crystal; symmetry; theory; volume [Å³/atom]
ordered AgI₀.₇₅Br₀.₂₅; Pm3̄m, cubic; GFN1-xTB (tight binding); 28.0